Simulation summary

| Compound | Space group | Method | E_form [eV atom⁻¹] |
|---|---|---|---|
| SrPdF6 | Fm-3m | r2SCAN meta-GGA | -2.52 |
| Ni5PtCo2 | I4/mmm | DFT (PBEsol) | -0.01 |
| Cu3ZnGa2 | P4/mmm | HSE06 hybrid DFT | -0.08 |
| Li2TiSe3 | Imm2 | MS2 | -1.15 |
| Rh3Al | P4/mbm | DFT (PBEsol) | -0.46 |
| AgGeSb | F-43m | DFT-LDA | 0.16 |
| Cu6ZnGe | P-6m2 | DFT-LDA | -0.05 |
| BeZn3SeS3 | Pmm2 | r2SCAN meta-GGA | -0.99 |